DFT results

Task: estimate the PBEsol result for the (11-20) surface of LiScTe2 [R3m] (6.9 Å film).
Answer: mean nearest-neighbour (NN) spacing 2.677 angstrom, slab thickness d between the centres of the outermost atoms 5.045 angstrom and minimum distance between any two atoms 2.617 angstrom